Computed values

Ge$_3$O$_8$Si (C2) | GGA-PBEsol | volume: 14.6 Å³/atom
GeSi$_5$ (Pmma), 3 GPa | SevenNet-0 (machine-learned potential) | volume: 20.2 Å³/atom
rhombohedral aluminum bismuth iron oxide (AlBiFe2O6) (R3, rhombohedral), at a pressure of 3 GPa | PET-OMat-S (machine-learned potential) | volume: 11.2 Å³/atom
Nb$_2$O$_8$TiW (Pm), uniaxial strain ε = +0.5% along [001] | GGA-PBEsol | volume: 11.2 Å³/atom